We ran DFT-r2SCAN on Cu2GeSeS2 (Cc) and found that its energy relative to the composition-weighted average of Cu2GeSe3 and Cu2GeS3 in their Cc forms is 11.47 meV per atom. When Cu4Ge2SeS5 (P1) is calculated with TM (remark: doubtful: it includes the strain energy of another functional's geometry), the energy relative to the composition-weighted average of Cu2GeSe3 and Cu2GeS3 in their Cc forms is 7.154 meV per atom.